{"formula": "Y3PdAg2", "sg": "P4/mmm", "xc": "r2SCAN meta-GGA", "calculated density [g/cm3]": 7.087, "mean nearest-neighbour distance [Å]": 3.084, "unit-cell edge length a [Å]": 3.565, "length of lattice vector c [Å]": 10.86, "average Ag-site bond length (14 nearest neighbors) [Å]": 3.327}
{"formula": "Hf2Ir2BiSb", "sg": "P-4m2", "xc": "r2SCAN meta-GGA", "calculated density [g/cm3]": 13.86, "mean nearest-neighbour distance [Å]": 2.745, "avg. distance from Sb to its 4 NNs [Å]": 2.728, "avg. distance from Bi to its 4 NNs [Å]": 2.778}
{"formula": "MoAu3", "sg": "R-3m", "xc": "r2SCAN meta-GGA", "calculated density [g/cm3]": 16.84, "mean nearest-neighbour distance [Å]": 2.842, "unit-cell edge length a [Å]": 2.866, "length of lattice vector c [Å]": 28.56, "average Au-site bond length (12 nearest neighbors) [Å]": 2.894}
{"formula": "In2Ga3As3Bi2", "sg": "R3m", "xc": "r2SCAN meta-GGA", "calculated density [g/cm3]": 6.261, "mean nearest-neighbour distance [Å]": 2.581, "unit-cell edge length a [Å]": 4.305, "length of lattice vector c [Å]": 53.60, "average Bi-site bond length (4 nearest neighbors) [Å]": 2.770}
{"formula": "Au2CdGeTe4", "sg": "I-4", "xc": "r2SCAN meta-GGA", "calculated density [g/cm3]": 7.154, "mean nearest-neighbour distance [Å]": 2.698, "unit-cell edge length a [Å]": 6.325, "length of lattice vector c [Å]": 12.64, "avg. distance from Au to its 4 NNs [Å]": 2.735}
{"formula": "Lu2Se3", "sg": "P-3m1", "xc": "r2SCAN meta-GGA", "calculated density [g/cm3]": 6.948, "mean nearest-neighbour distance [Å]": 2.748, "unit-cell edge length a [Å]": 4.037, "length of lattice vector c [Å]": 9.935, "closest interatomic contact involving lutetium [Å]": 2.691}
{"formula": "ordered Cd0.25Zn0.75Se0.5S0.25Te0.25", "sg": "Cm", "xc": "HSE06 hybrid DFT", "calculated density [g/cm3]": 5.172, "mean nearest-neighbour distance [Å]": 2.478, "unit-cell edge length a [Å]": 15.43, "unit-cell parameter b [Å]": 4.109, "length of lattice vector c [Å]": 7.154, "interaxial angle β in the conventional cell [deg]": 117.6}
{"formula": "Ti2NiPd", "sg": "P4mm", "xc": "r2SCAN meta-GGA", "calculated density [g/cm3]": 7.443, "mean nearest-neighbour distance [Å]": 2.554, "unit-cell edge length a [Å]": 3.139, "length of lattice vector c [Å]": 5.905, "average Pd-site bond length (9 nearest neighbors) [Å]": 2.681}
{"formula": "ZrScRh10", "sg": "C2/m", "xc": "r2SCAN meta-GGA", "calculated density [g/cm3]": 11.03, "mean nearest-neighbour distance [Å]": 2.690, "unit-cell edge length a [Å]": 7.722, "unit-cell parameter b [Å]": 7.711, "length of lattice vector c [Å]": 6.202, "interaxial angle β in the conventional cell [deg]": 108.1}
{"formula": "MgBeC4", "sg": "Cmmm", "xc": "r2SCAN meta-GGA", "calculated density [g/cm3]": 1.986, "mean nearest-neighbour distance [Å]": 1.488, "unit-cell edge length a [Å]": 4.721, "unit-cell parameter b [Å]": 5.663, "length of lattice vector c [Å]": 5.087, "average Be-site bond length (10 nearest neighbors) [Å]": 2.555}
{"formula": "ordered Ba0.5Sr0.5PbO2", "sg": "Cmmm", "xc": "HSE06 hybrid DFT", "calculated density [g/cm3]": 7.976, "mean nearest-neighbour distance [Å]": 2.598, "unit-cell edge length a [Å]": 7.486, "unit-cell parameter b [Å]": 10.49, "length of lattice vector c [Å]": 3.731, "avg. distance from Ba to its 6 NNs [Å]": 2.694}
{"formula": "Ba4InGa5Si2", "sg": "Imm2", "xc": "r2SCAN meta-GGA", "calculated density [g/cm3]": 5.127, "mean nearest-neighbour distance [Å]": 2.831, "unit-cell edge length a [Å]": 4.380, "unit-cell parameter b [Å]": 20.68, "length of lattice vector c [Å]": 7.645, "avg. distance from Ga to its 3 NNs [Å]": 2.528}
{"formula": "Ca4TiSiO8", "sg": "Cmmm", "xc": "HSE06 hybrid DFT", "calculated density [g/cm3]": 3.787, "mean nearest-neighbour distance [Å]": 1.961, "unit-cell edge length a [Å]": 5.194, "unit-cell parameter b [Å]": 11.85, "length of lattice vector c [Å]": 5.190, "avg. distance from Si to its 6 NNs [Å]": 1.786}
{"formula": "Sc2Zn", "sg": "I4/mmm", "xc": "r2SCAN meta-GGA", "calculated density [g/cm3]": 4.119, "mean nearest-neighbour distance [Å]": 2.869, "unit-cell edge length a [Å]": 3.291, "length of lattice vector c [Å]": 11.56, "average Sc-site bond length (12 nearest neighbors) [Å]": 3.173}
{"formula": "ZrTiBSe", "sg": "P-6m2", "xc": "r2SCAN meta-GGA", "calculated density [g/cm3]": 5.953, "mean nearest-neighbour distance [Å]": 2.431, "unit-cell edge length a [Å]": 3.472, "length of lattice vector c [Å]": 12.23, "average B-site bond length (6 nearest neighbors) [Å]": 2.350}
{"formula": "TaVN2", "sg": "Cmc2_1", "xc": "r2SCAN meta-GGA", "calculated density [g/cm3]": 11.10, "mean nearest-neighbour distance [Å]": 2.130, "unit-cell edge length a [Å]": 5.525, "unit-cell parameter b [Å]": 5.694, "length of lattice vector c [Å]": 4.944, "average V-site bond length (6 nearest neighbors) [Å]": 2.146}
{"formula": "Mg4TeO3", "sg": "P6_3mc", "xc": "r2SCAN meta-GGA", "calculated density [g/cm3]": 3.545, "mean nearest-neighbour distance [Å]": 2.098, "unit-cell edge length a [Å]": 7.253, "length of lattice vector c [Å]": 5.610, "avg. distance from Te to its 4 NNs [Å]": 2.650, "avg. distance from O to its 4 NNs [Å]": 2.065}
{"formula": "ordered Sn0.75Si0.25O2", "sg": "Immm", "xc": "r2SCAN meta-GGA", "calculated density [g/cm3]": 6.462, "mean nearest-neighbour distance [Å]": 1.899, "unit-cell edge length a [Å]": 6.139, "unit-cell parameter b [Å]": 6.540, "length of lattice vector c [Å]": 6.557, "average Si-site bond length (6 nearest neighbors) [Å]": 1.840}
{"formula": "YRhPt", "sg": "Imma", "xc": "r2SCAN meta-GGA", "calculated density [g/cm3]": 11.84, "mean nearest-neighbour distance [Å]": 2.827, "unit-cell edge length a [Å]": 5.341, "unit-cell parameter b [Å]": 5.360, "length of lattice vector c [Å]": 7.581, "average Y-site bond length (16 nearest neighbors) [Å]": 3.174}
{"formula": "tetragonal perovskite BaPbO3", "xc": "HSE06 hybrid DFT", "calculated density [g/cm3]": 8.399, "mean nearest-neighbour distance [Å]": 2.278, "unit-cell edge length a [Å]": 5.990, "length of lattice vector c [Å]": 8.651, "average Pb-site bond length (6 nearest neighbors) [Å]": 2.157, "experiment": "BaPbO3 (perovskite, Pm-3m): density 8.3 g/cm³"}
{"formula": "HgGaAlTe2Se2", "sg": "C2", "xc": "r2SCAN meta-GGA", "calculated density [g/cm3]": 5.696, "mean nearest-neighbour distance [Å]": 2.521, "unit-cell edge length a [Å]": 8.392, "unit-cell parameter b [Å]": 11.29, "length of lattice vector c [Å]": 6.011, "interaxial angle β in the conventional cell [deg]": 133.3}
{"formula": "Ag4Zn2Ga", "sg": "Cmmm", "xc": "r2SCAN meta-GGA", "calculated density [g/cm3]": 8.812, "mean nearest-neighbour distance [Å]": 2.703, "average Ga-site bond length (12 nearest neighbors) [Å]": 2.796}
{"formula": "FeAl2Si", "sg": "P6_3/mmc", "xc": "r2SCAN meta-GGA", "calculated density [g/cm3]": 4.364, "mean nearest-neighbour distance [Å]": 2.417, "unit-cell edge length a [Å]": 3.975, "length of lattice vector c [Å]": 7.670, "average Fe-site bond length (3 nearest neighbors) [Å]": 2.295}
{"formula": "YAl2N3", "sg": "Cmc2_1", "xc": "r2SCAN meta-GGA", "calculated density [g/cm3]": 4.124, "mean nearest-neighbour distance [Å]": 1.946, "unit-cell edge length a [Å]": 10.13, "unit-cell parameter b [Å]": 5.737, "length of lattice vector c [Å]": 5.126, "average Y-site bond length (4 nearest neighbors) [Å]": 2.318}